crystal  symmetry  system  functional  remark  result
C<sub>3</sub>Si<sub>3</sub>N<sub>8</sub>  Pm, monoclinic  -  HSE06@PBE  -  theoretical VBM–CBM gap 3.84 eV
CoAgSi<sub>2</sub>  Pmn2<sub>1</sub>, orthorhombic  -  vdW-DF-C09  doubtful: it relaxed to a cell whose proportions differ from the given one's by over 8%  formation enthalpy 0.01 eV per atom
MgGeO<sub>2</sub>  P4/nmm, tetragonal  -  HSEsol  -  theoretical VBM–CBM gap 2.37 eV
Ta<sub>2</sub>Si<sub>3</sub>C<sub>5</sub>  P3m1, trigonal  +1.5% uniaxial strain parallel to [0001]  rev-vdW-DF2  -  mean density of states in a window of roughly ±0.2 eV centred on E<sub>F</sub> 0.230 states/eV per atom